According to optB88-vdW//rev-vdW-DF2, the C2H2 + O → CHC + OH reaction with all species adsorbed on Mo(321) (remark: the same calculation in rev-vdW-DF2 missed its lab check) has an activation barrier from the separately adsorbed reactants of 1.48 eV.
According to optB88-vdW//rev-vdW-DF2, the reaction Ru(chd)(CO)3* + O* → Ru(cyclo[CH2CHCHCHCHCH])(CO)3* + OH* on Ru(0001) precovered with 7.5 O per nm² (1.59 nm² cell, chd: 1,3-cyclohexadiene) (remark: the same calculation in rev-vdW-DF2 missed its lab check on clean surfaces' barriers) has an activation barrier from the separately adsorbed reactants of 1.52 eV.